Calculated properties

Calculations on WPO5 (space group Pnma) with DFT (PBE) (remark: doubtful: it includes the strain energy of another functional's geometry) yield a formation energy of -2.11 eV/atom.
With TPSS, we obtain for Au$_3$Pd$_2$Pt$_2$Rh (space group P2/m, No. 10) (-3% biaxial strain parallel to (001)) a spin polarisation in the vicinity of the Fermi level of -1.85 %.
With r²SCAN0, we obtain for GeO$_4$Ti (space group Cmmm, No. 65) a calculated electronic band gap of 3.85 eV.
Calculations on AuGaCl4 (space group C2/m) with PBE+D3(BJ) yield a calculated electronic band gap of 0.99 eV.